DFT results

r2SCAN+D4 gives Bi1 La1 O1 S2 (space group Pmn2_1, No. 31) a net spin moment of 0.0 μ_B/atom. r2SCAN gives Al2 Ba2 Pd1 S12 Si3 (space group I4/mcm, No. 140) an incompressibility of 26 GPa. the study of adsorption in HSE06+D4 (starting from r2SCAN+rVV10's structures) gives the (110) Se2 Si1 surface (space group I-42d, No. 122) (slab: large) a CO adsorption energy (HSE06+D4) of -0.38 eV. r2SCAN gives Fe2 La1 Si2 (space group I4/mmm, No. 139) an average volume per atom of 17 Å³ per atom.